Formula, Space group, Method, Shear modulus [GPa], Young's modulus [GPa], Poisson ratio, Density [g/cm³], Hydrostatic bulk modulus [GPa], Universal anisotropy index
VRhPd, I4mm, r2SCAN, 83.1, 219, 0.32, 10.3, 200, 0.90
Mn₇F₁₈, P1̄, r2SCAN+U, 14.6, 37.1, 0.27, 3.20, 23.8, 2.2
Mg₅Rh₄Ga₂, P1̄, r2SCAN, 43.9, 116, 0.32, 6.31, 108, 2.4
Y₂VO₅, P2₁2₁2₁, r2SCAN+U, 67.0, 176, 0.31, 5.03, 154, 0.41
zirconium oxysulfate, C2/c, r2SCAN, 35.4, 88.4, 0.25, 3.49, 45.4, 2.7
sodium astatide, Fm3̄m, r2SCAN+rVV10, 9.6, 24.3, 0.26, 5.42, 17.2, 0.68
YScMg₂Au₄, R3̄m, r2SCAN, 32.0, 86.5, 0.35, 10.3, 95.8, 0.48
C₈H₁₀N₂O₃, Cc, r2SCAN+rVV10, 4.9, 12.9, 0.32, 1.45, 11.2, 4.0
Sr₂PtGe, P2₁/m, r2SCAN, 17.7, 47.2, 0.33, 6.45, 45.5, 1.4
Cs₆Fe₂O₅, C2/m, r2SCAN+U+rVV10, 11.4, 30.8, 0.35, 5.04, 32.7, 2.8
Sr₂SnTe₄, Ama2, r2SCAN+rVV10, 12.6, 32.3, 0.28, 5.17, 23.8, 0.22
BaZn2GaSn, I4mm, r2SCAN, 28.4, 71.8, 0.26, 6.37, 50.7, 0.08